DFT results

## Al2SeS2 (C2/m)
r2SCAN+rVV10 results
energy above hull (E_hull): 50 meV per atom
cohesive energy: 4.39 eV per atom
ρ: 3.08 g/cm^3

## Ti2WPd (P4/mmm)
DFT-r2SCAN results
unscreened plasma frequency: 4.61 eV
root mean square (RMS) electron velocity on the Fermi surface: 4.51 ×10⁵ m/s
ρ·λ: 11.1 ×10⁻¹⁶ Ω m²
plasma frequency along the direction where it is lowest: 3.38 eV
plasma frequency along the direction where it is highest: 5.12 eV
ρλ along the most favorable axis: 9.01 ×10⁻¹⁶ Ω m²

## AgPtCl6 (C2/c)
r2SCAN+rVV10 results
Bader partial charge averaged over Ag sites: 0.83 e
Bader partial charge averaged over Pt sites: 1.08 e
Bader partial charge averaged over Cl sites: -0.32 e

## Ba3Ga3N5 (C2/c)
DFT-r2SCAN results
energy above hull (E_hull): 8 meV per atom
cohesive energy: 4.21 eV per atom
ρ: 5.99 g/cm^3
experiment: density = 6.004 g/cm³ (monoclinic, calculated from X-ray cell)

## Dy2MgGe2 (P4/mbm)
DFT-r2SCAN results
interband imaginary permittivity ε″ at 3 eV: 15
interband imaginary permittivity ε″ at 5 eV: 9.2

## Mg3AlSb3 (Pnma)
r2SCAN shifted to the HSE06 gap+SOC results
calculated absorption onset relative to the band gap: 0.98 eV
absorption threshold for vertical transitions at α = 10 μm⁻¹: 1.56 eV
direct absorption coefficient at 589 nm: 28 per μm
ideal solar cell efficiency for a 0.5 μm thick absorber with direct absorption only: 0.7 %

## Ba3In2TeO9 (P-3m1)
DFT-r2SCAN results
average Bader volume of Ba: 22.3 Å3
average Bader volume of In: 11.1 Å3
average Bader volume of Te: 8.4 Å3
average Bader volume of O: 13.4 Å3

## Hf4Fe3Pd (Pmmm)
DFT-r2SCAN results
total spin magnetic moment with spin-orbit coupling: 2.14 μB per formula unit